DFT results

At the DFT (r2SCAN) level, YZn<sub>11</sub>Al (space group C2/m) shows an elastic stiffness C44 of 83.1 GPa, an elastic stiffness C55 of 69.0 GPa, an elastic stiffness C66 of 67.6 GPa, an elastic stiffness C15 of 0.9 GPa, an elastic stiffness C25 of -0.6 GPa and an elastic stiffness C35 of -1.4 GPa.
According to DFT (r2SCAN), Lu<sub>5</sub>Y<sub>3</sub>O<sub>12</sub> (space group I2<sub>1</sub>2<sub>1</sub>2<sub>1</sub>) has an elastic stiffness C11 of 238 GPa, an elastic stiffness C12 of 118 GPa, an elastic stiffness C13 of 118 GPa, an elastic stiffness C22 of 239 GPa, an elastic stiffness C23 of 118 GPa and an elastic stiffness C33 of 238 GPa.
According to DFT (r2SCAN), Pd<sub>2</sub>P<sub>2</sub>O<sub>7</sub> (space group C2/c) has an elastic stiffness C44 of 67.8 GPa, an elastic stiffness C55 of 47.0 GPa, an elastic stiffness C66 of 46.4 GPa, an elastic stiffness C15 of -14.5 GPa, an elastic stiffness C25 of 21.2 GPa and an elastic stiffness C35 of 16.5 GPa.
According to DFT (r2SCAN), Ga<sub>7</sub>Al<sub>3</sub> (space group P-1) has an elastic stiffness C45 of -1.0 GPa, an elastic stiffness C46 of 0.9 GPa and an elastic stiffness C56 of 8.4 GPa.